Simulation summary

formula, case, theory, remark, result
substitutional O on one Si site 4.4 Å below the Si-terminated (112) surface of tetragonal MoSi2, O moves off-site on relaxation, rev-vdW-DF2, this method missed its lab check on pure metals, O_Si defect formation energy with chemical potentials from gas-phase H2O minus H2 for O and the elemental solid for Si 3.40 eV
Ir in place of one Si atom 2.5 Å below the Ni/Si-terminated NiSi(111) surface, "axes b < a < c, Ir relaxes off the site", r2SCAN+rVV10 on rescaled rev-vdW-DF2 geometries, "the same calculation in rev-vdW-DF2 missed its lab check on pure metals; a whole plane shifted sideways, so it may depend on the slab's size", Ir-for-Si substitution energy vs. solid iridium and silicon 1.43 eV; energy change on moving the impurity to this site from an equivalent site 4.9 Å below the surface -0.74 eV
C in place of one Ti atom 0.2 Å below the TiN(100) surface, C moves off-site on relaxation, rev-vdW-DF2, this method missed its lab check on pure metals; a host atom moved far off its site, "substitutional incorporation energy (C supplied by gaseous CH4 minus 2 H2, displaced Ti going to crystalline Ti) 6.53 eV"
Cu substituting for one Ta atom at a depth of 1.2 Å in Si-terminated TaSi2(10-12), -, RPBE on rescaled rev-vdW-DF2 geometries, the same calculation in rev-vdW-DF2 missed its lab check on pure metals, Cu-for-Ta substitution energy vs. solid copper and tantalum 1.67 eV; energy change on moving the impurity to this site from an equivalent site 4.2 Å below the surface -1.58 eV
Ir substituting for one Ti atom at a depth of 1.8 Å in Si-terminated C54 TiSi2(111), c > b > a cell setting, r2SCAN+rVV10 on rescaled rev-vdW-DF2 geometries, the same calculation in rev-vdW-DF2 missed its lab check on pure metals; the clean surface is partly reconstructed, Ir-for-Ti substitution energy vs. solid iridium and titanium 0.90 eV; energy change on moving the impurity to this site from an equivalent site 4.7 Å below the surface -0.12 eV
Zr substituting for one Ru atom at a depth of 4.3 Å in Al-terminated RuAl(100), -, r2SCAN+rVV10 on rescaled rev-vdW-DF2 geometries, the same calculation in rev-vdW-DF2 missed its lab check on pure metals, Zr-for-Ru substitution energy vs. solid zirconium and ruthenium 0.26 eV
Zr on Ta's site in amorphous Ta36Si14N50, mean over sites, RPBE on r2SCAN geometries, not checked against measurements; a learned potential made the glass; only 1 site gave a value, substitutional formation energy referenced to bulk Zr and bulk Ta -0.61 eV
"As-substituted NiSi2(111) (Si-terminated, one Si → As, site depth 3.0 Å)", -, BEEF-vdW on rescaled rev-vdW-DF2 geometries, the same calculation in rev-vdW-DF2 missed its lab check on pure metals, "As-on-Si defect formation energy E_f (chemical potentials: gas-phase AsH3 − 3/2 H2 for As, elemental solid for Si) 0.14 eV; energy change on moving the impurity to this site from an equivalent site 4.6 Å below the surface 0.02 eV"
single Mg-for-Co substitution 3.0 Å under the mixed Co–Si termination of CoSi(100), -, r2SCAN+rVV10 on rescaled rev-vdW-DF2 geometries, the same calculation in rev-vdW-DF2 missed its lab check on pure metals; the slab may have a lower magnetic state; the clean slab may be magnetic, "formation energy of substitutional Mg on the Co site, referenced to solid Mg and ferromagnetic solid Co 1.83 eV"
one Mo dopant at a first-layer Nb lattice site of the Nb(110) slab, -, r2SCAN+rVV10 on rescaled rev-vdW-DF2 geometries, the same calculation in rev-vdW-DF2 missed its lab check on pure metals, Mo-for-Nb substitution energy vs. solid molybdenum and niobium 0.14 eV; energy change on moving the impurity to this site from an equivalent site 4.6 Å below the surface 0.42 eV
single boron atom substituted into the molybdenum lattice 5.2 Å beneath the (111) face, -, r2SCAN+rVV10 on rescaled rev-vdW-DF2 geometries, the same calculation in rev-vdW-DF2 missed its lab check on pure metals, "B-on-Mo defect formation energy E_f (chemical potentials: gas-phase BH3 − 3/2 H2 for B, elemental solid for Mo) 1.42 eV"
Au at an Ta site in a-Ta36Si14N50, "mean across local environments, one per site", PBEsol on r2SCAN geometries, not checked against measurements; a learned potential made the glass; the glass settled further at some sites; only 1 site gave a value, substitutional formation energy referenced to bulk Au and bulk Ta 2.82 eV
Ni_Sc defect 0.2 Å beneath the Al/Sc-terminated (111) surface of Al3Sc, -, BEEF-vdW on rescaled rev-vdW-DF2 geometries, the same calculation in rev-vdW-DF2 missed its lab check on pure metals, "E_sub (Ni replacing Sc, vs. solid Sc and FM solid Ni) 1.33 eV; energy change on moving the impurity to this site from an equivalent site 4.9 Å below the surface -0.53 eV"
Sn in place of one Ni atom in the top plane of the Ni-terminated δ-Ni2Si(100) surface, axes b < a < c, BEEF-vdW on rescaled rev-vdW-DF2 geometries, the same calculation in rev-vdW-DF2 missed its lab check on pure metals; the clean slab may be magnetic, "substitution energy (Sn taken from solid α-Sn, Ni returned to ferromagnetic solid Ni) -0.54 eV"
single Zr-for-Al substitution 2.2 Å under the mixed Al–Ir termination of IrAl(110), -, r2SCAN+rVV10 on rescaled rev-vdW-DF2 geometries, the same calculation in rev-vdW-DF2 missed its lab check on pure metals, Zr-for-Al substitution energy vs. solid zirconium and aluminum 0.45 eV; energy change on moving the impurity to this site from an equivalent site 4.4 Å below the surface -0.40 eV
P substituting for one Ti atom at a depth of 1.3 Å in Al-terminated Al3Ti(110), P moves off-site on relaxation, RPBE on rescaled rev-vdW-DF2 geometries, the same calculation in rev-vdW-DF2 missed its lab check on pure metals, "P-on-Ti defect formation energy E_f (chemical potentials: gas-phase PH3 − 3/2 H2 for P, elemental solid for Ti) 1.97 eV; energy change on moving the impurity to this site from an equivalent site 4.0 Å below the surface 0.14 eV"
F substituting for one Zr atom at a depth of 4.3 Å in Si-terminated ZrSi2(021), "axes c < a < b, F relaxes off the site", r2SCAN+rVV10 on rescaled rev-vdW-DF2 geometries, the same calculation in rev-vdW-DF2 missed its lab check on pure metals, "E_sub (F from HF(g) − ½H2(g), Zr to Zr(s)) 4.92 eV; energy change on moving the impurity to this site from an equivalent site 4.6 Å below the surface 0.11 eV"
"W-substituted PtSi(011) (Si-terminated, one Si → W, site depth 5.1 Å)", indexed with b < a < c, BEEF-vdW on rescaled rev-vdW-DF2 geometries, the same calculation in rev-vdW-DF2 missed its lab check on pure metals, W-for-Si substitution energy vs. solid tungsten and silicon 3.53 eV
substitutional N on one Si site 4.4 Å below the Si-terminated (112) surface of tetragonal WSi2, N moves off-site on relaxation, rev-vdW-DF2, this method missed its lab check on pure metals, "N-on-Si defect formation energy E_f (chemical potentials: gas-phase NH3 − 3/2 H2 for N, elemental solid for Si) 3.92 eV"
Ge in place of one Rh atom 0.5 Å below the Si-terminated MnP-type RhSi(011) surface, "axes b < a < c, Ge relaxes off the site", BEEF-vdW on rescaled rev-vdW-DF2 geometries, "the same calculation in rev-vdW-DF2 missed its lab check on pure metals; metastable, as the impurity lies lower away from the site", Ge-for-Rh substitution energy vs. solid germanium and rhodium 1.69 eV
Cu at an Ta site in a-Ta40W35Si25, "mean across local environments, one per site", r²SCAN, not checked against measurements; a learned potential made the glass; only 2 sites gave a value, substitutional formation energy referenced to bulk Cu and bulk Ta 1.08 eV
Ta substituting for one Mo atom at a depth of 1.5 Å in Si-terminated Mo3Si(110), -, rev-vdW-DF2, this method missed its lab check on pure metals, Ta-for-Mo substitution energy vs. solid tantalum and molybdenum -0.20 eV; energy change on moving the impurity to this site from an equivalent site 4.1 Å below the surface -0.04 eV
Sb in place of one Rh atom in the top plane of the Rh(111) surface, -, BEEF-vdW on rescaled rev-vdW-DF2 geometries, the same calculation in rev-vdW-DF2 missed its lab check on pure metals, "Sb-on-Rh defect formation energy E_f (chemical potentials: gas-phase SbH3 − 3/2 H2 for Sb, elemental solid for Rh) -3.21 eV; energy change on moving the impurity to this site from an equivalent site 4.3 Å below the surface -1.44 eV"
Ni substituting for one Nb atom at a depth of 4.1 Å in Si-terminated NbSi2(10-12), -, r2SCAN+rVV10 on rescaled rev-vdW-DF2 geometries, the same calculation in rev-vdW-DF2 missed its lab check on pure metals, "E_sub (Ni replacing Nb, vs. solid Nb and FM solid Ni) 2.66 eV"
"Ni-substituted Al3Ta(110) (Al-terminated, one Al → Ni, site depth 5.3 Å)", -, rev-vdW-DF2, this method missed its lab check on pure metals, "E_sub (Ni replacing Al, vs. solid Al and FM solid Ni) 0.22 eV"
"Cu-doped ferromagnetic Ni(100) (one Ni site substituted, 5.2 Å below the surface)", -, BEEF-vdW on rescaled rev-vdW-DF2 geometries, the same calculation in rev-vdW-DF2 missed its lab check on pure metals, "formation energy of substitutional Cu on the Ni site, referenced to solid Cu and ferromagnetic solid Ni 0.14 eV"
Sb_Rh defect 4.3 Å beneath the Al/Rh-terminated (110) surface of RhAl, -, rev-vdW-DF2, this method missed its lab check on pure metals, "Sb-on-Rh defect formation energy E_f (chemical potentials: gas-phase SbH3 − 3/2 H2 for Sb, elemental solid for Rh) 3.54 eV"
single aluminum atom substituted into the copper lattice 3.7 Å beneath the (110) face, -, rev-vdW-DF2, this method missed its lab check on pure metals, Al-for-Cu substitution energy vs. solid aluminum and copper -0.67 eV
one W dopant at a first-layer Ir lattice site of the Ir(100) slab, -, BEEF-vdW on rescaled rev-vdW-DF2 geometries, "the same calculation in rev-vdW-DF2 missed its lab check on pure metals; the real surface reconstructs, unlike this one", W-for-Ir substitution energy vs. solid tungsten and iridium -0.15 eV; energy change on moving the impurity to this site from an equivalent site 3.8 Å below the surface 0.76 eV
single O-for-Co substitution 3.8 Å under the mixed Co–Si termination of CoSi2(110), O moves off-site on relaxation, rev-vdW-DF2, this method missed its lab check on pure metals, "formation energy of substitutional O from gaseous H2O, yielding H2 gas and ferromagnetic bulk Co 1.79 eV"
F in place of one Ru atom 0.7 Å below the Ru(10-10) surface, F relaxes off the site, rev-vdW-DF2, "this method missed its lab check on pure metals; metastable, as the impurity lies lower away from the site", "E_sub (F from HF(g) − ½H2(g), Ru to Ru(s)) 1.07 eV; energy change on moving the impurity to this site from an equivalent site 4.6 Å below the surface -3.34 eV"
Ge substituting for one Ni atom at a depth of 1.4 Å in Al-terminated NiAl(100), -, RPBE on rescaled rev-vdW-DF2 geometries, "the same calculation in rev-vdW-DF2 missed its lab check on pure metals; the clean slab may be magnetic; metastable, as the impurity lies over 1 eV lower away from the site", "formation energy of substitutional Ge on the Ni site, referenced to solid Ge and ferromagnetic solid Ni 2.20 eV"